First-principles data

Crystal & Symmetry & System & Method & Result \\
\hline
trigonal Zr$_3$KO$_2$N$_2$ & P-3m1 & - & r²SCAN & volume 13.1 Å³ per atom \\
hexagonal Fe$_2$NiAsTe$_2$ & P6$_3$/mmc & - & r²SCAN & energy of formation -0.01 eV per atom \\
hexagonal V$_{14}$N$_{15}$ & P-6m2 & - & r²SCAN & density 6.22 g/cm³; energy above competing phases 68 meV/atom; cohesive energy 5.97 eV/atom; states at Fermi level 0.23 per eV per atom \\
rhombohedral WZr$_{15}$O$_9$N$_{16}$ & R3 & - & GGA-PBEsol & density 6.23 g/cm³; energy above competing phases 41 meV/atom \\
WRe2Rh3 & Pmma & - & r²SCAN & shear modulus 192 GPa; Young's modulus 486 GPa \\
orthorhombic CaSrGe(102) & Pnma & - & r²SCAN+rVV10 & surface energy 0.87 J/m² \\
monoclinic Mo$_2$V$_5$O$_{19}$ & Pm & - & r²SCAN+U & energy of formation -2.01 eV per atom \\
orthorhombic HfPb$_2$O$_6$ & Pbcn & V$_{\mathrm{O}}$ (q = 0) defect, in the oxygen-rich limit & r²SCAN & defect formation energy 2.09 eV \\
trigonal ZrMg$_2$ & P-3m1 & - & GGA-PBEsol & energy of formation 0.02 eV per atom \\
monoclinic SnNi$_2$Se$_3$ & P2$_1$ & - & r²SCAN & net moment 0.00 μB per atom \\
orthorhombic Mg$_{15}$TeSe$_2$S$_{12}$ & Imm2 & H$_{\mathrm{i}}$ defect & r²SCAN, against HSE06's band edges & defect's donor level, below the conduction-band bottom 0.69 eV; defect's acceptor level, above the valence-band top 1.22 eV; defect's deepest level, from the nearer band edge 0.69 eV; formation energy of interstitial H⁺ at the valence-band top 1.26 eV \\
orthorhombic TaK$_3$Te$_4$ & Pnma & - & r²SCAN+rVV10 & net moment 0.00 μB per atom \\